First-principles data

When Pd on In's site in In3AlAs4 (P-43m) (an ordered alloy) is calculated with DD-RSH-CAM (remark: spin-orbit coupling matters here, and is left out; less sure for a partly filled d or f shell), the transition level above valence band (0/-1) is 0.54 eV and the transition level below conduction band (0/-1) is 0.61 eV.
We ran r2SCAN on C on Si's site next to interstitial Cr in diamond cubic Si (Fd-3m) (net spin 5 μB at charge +1 and 4 μB at charge 0, in a metastable form at charge +1) (remark: the pair isn't bound at some charges; this method missed its lab check) and found that its transition level above valence band (+1/0) is 0.18 eV and its transition level below conduction band (+1/0) is 0.60 eV.
We ran HSE06 on Au_Ga in cubic Ga₃AlP₄ (P4̄3m) (chemically ordered alloy) (remark: spin-orbit coupling matters here, and is left out; less sure for a partly filled d or f shell) and found that its transition level above valence band (0/-1) is 0.68 eV, its transition level below conduction band (0/-1) is 1.61 eV, its transition level above valence band (-1/-2) is 1.19 eV and its transition level below conduction band (-1/-2) is 1.10 eV.
When As on S's site in stibnite Sb2S3 (Pnma) (on the 4c site with 3 Sb neighbours at a mean 2.72 Å) is calculated with HSE06 (remark: an unsure finite-size correction; not checked against measurements), the transition level above valence band (+5/-1) is 0.67 eV and the transition level below conduction band (+5/-1) is 1.16 eV.